Calculated properties

Compound & Symmetry & System & Method & Remark & Surface energy per unit area [J/m2] \\
\hline
Sn4OF6 & P212121, orthorhombic & (001) face, film 8.0 angstroms in thickness & LAK & doubtful: it includes the strain energy of another functional's geometry & 0.2 \\
Ba3Sc2Bi4 & C2/m, monoclinic & (010) face, film 7.4 angstroms in thickness & PET-OMat-S (machine-learned potential) & - & 0.6 \\
SrGeN2 & P21/c & (001) surface, 7.9 Å film & DFT-HSE06 & - & 1.2 \\
SrMgSn & Pnma & (010) surface, 7.3 Å film & DFT-PBEsol & - & 0.8 \\
WO2 & Fm-3m, cubic & (110) face, film 13.8 angstroms in thickness & DFT-r2SCAN & - & 0.9 \\
Sr2CuO2ClBr & I4mm, tetragonal & (100) face, film 9.8 angstroms in thickness & DFT-PBEsol & - & 0.9 \\
AlB2-type MoB2 & - & (11-20) face, film 4.5 angstroms in thickness & DFT-r2SCAN & - & 2.3 \\
MgHfPtZn & F-43m, cubic & (110) face, film 9.1 angstroms in thickness & DFT-HSE06 & doubtful: it includes the strain energy of another functional's geometry & 1.5 \\
FeCo6Ni5 & Immm, orthorhombic & (001) face, film 5.2 angstroms in thickness & PET-OMat-S (machine-learned potential) & - & 2.5 \\
KHBr2 & I4/mcm & (100) surface, 14.5 Å film & DFT-PBEsol & - & 0.1 \\
MnNiSn & F-43m, cubic & (110) face, film 8.2 angstroms in thickness & DFT (LDA) & doubtful: it includes the strain energy of another functional's geometry & 1.6 \\
Ra2PbTeO6 & Fm-3m & (110) surface, 6.2 Å film & DFT-r2SCAN & - & 0.6 \\
Ti5Mn4Cu & P4/mmm, tetragonal & (110) face, film 6.3 angstroms in thickness & PET-OMat-S (machine-learned potential) & - & 2.1 \\
Rb2AgRhCl6 & Fm-3m, cubic & (110) face, film 10.5 angstroms in thickness & MS-B86bl & doubtful: it includes the strain energy of another functional's geometry & 0.2 \\
Ag2In & Cmcm, orthorhombic & (001) face, film 12.0 angstroms in thickness & DFT-HSE06 & doubtful: it includes the strain energy of another functional's geometry & 0.6 \\
CsLaTe2 & R3m & (11-20) surface, 7.0 Å film & PBEsol+D3(BJ) & doubtful: it includes the strain energy of another functional's geometry & 0.7 \\
FrCuAs & C2/m, monoclinic & (110) face, film 11.9 angstroms in thickness & r²SCAN+SOC & doubtful: it includes the strain energy of another functional's geometry & 0.6 \\
HfTiFeIr & F-43m, cubic & (110) face, film 8.8 angstroms in thickness & MS-PBEl & doubtful: it includes the strain energy of another functional's geometry & 2.1 \\
NiAuSn4 & P21/c, monoclinic & (001) face, film 13.2 angstroms in thickness & DFT-r2SCAN & - & 0.4 \\
CoNi3 & P4/mmm, tetragonal & (110) face, film 6.9 angstroms in thickness & vdW-DF2 & doubtful: it includes the strain energy of another functional's geometry & 2.0 \\
CsNiI3 & P63/mmc, hexagonal & (10-10) face, film 6.8 angstroms in thickness & DFT-PBEsol & not the ground state & 0.1 \\
Nb2Ni3Si & P63/mmc & (10-10) surface, 8.3 Å film & DFT-HSE06 & doubtful: it includes the strain energy of another functional's geometry & 2.4 \\
Zn3S2Te & Imm2, orthorhombic & (100) face, film 9.9 angstroms in thickness & DFT (LDA) & doubtful: it includes the strain energy of another functional's geometry & 0.5 \\
ZrAg4 & I4/m, tetragonal & (110) face, film 4.6 angstroms in thickness & DFT-PBEsol & - & 1.4 \\